DFT results

According to MACE-MPA-0 (machine-learned potential), La4O4STe3 [Cm] has a shear modulus (Hill average) of 20.27 GPa, a Young's modulus (Hill average) of 55.65 GPa, a highest zone-centre vibration of the computed cell of 424.2 cm⁻¹, an energy of mixing from LaSO and LaTeO in the Cmce structure of 6.293 meV/atom, a Poisson's ratio (Hill average) of 0.373 and a longitudinal speed of sound in a polycrystal of 3.966 km/s. At the MEAM (force field) level, Al4NiTi [Amm2] shows a shear modulus (Hill average) of 48.53 GPa, a Young's modulus (Hill average) of 129.1 GPa, a Poisson's ratio (Hill average) of 0.330, a longitudinal speed of sound in a polycrystal of 6.959 km/s, a transverse speed of sound in a polycrystal of 3.503 km/s and an elastic Debye temperature of 474.1 K.